Simulation summary

Li3VO4 in C2/m
functional: PBEsol
elastic Debye temperature θ_D: 769.9 K

BaSrCdLaTe4 in P2/m
functional: PBEsol
elastic Debye temperature θ_D: 175.7 K

ZrTiCo2 in Fm-3m
functional: N12
elastic Debye temperature θ_D: 287.1 K

trigonal GaSnO3 in P-31m
functional: PBEsol
elastic Debye temperature θ_D: 360.7 K